First-principles data

We ran r2SCAN+rVV10 on a free-standing (010)-cut slab of Pbca TiO2 (brookite) containing 6 layers of metal atoms (5 adsorbed H2O per face per 47 Å² surface unit cell, indices based on a 9.2 × 5.4 × 5.1 Å unit cell) (remark: not checked against measurements; these methods wrongly put other TiO2 phases below rutile) and found that its E_rel (refs. bulk P42/mnm rutile and free H2O, 0 K) is -164.0 meV per cation and its bulk energy of the corresponding polymorph with respect to rutile (P42/mnm) is -15.8 meV per cation.